Computed values

Task: estimate the r2SCAN+rVV10 result for monoclinic ZnScNb2N5 (space group P2/m).
Answer: density 5.35 g/cm³, energy above competing phases 67 meV/atom and cohesive energy 6.02 eV/atom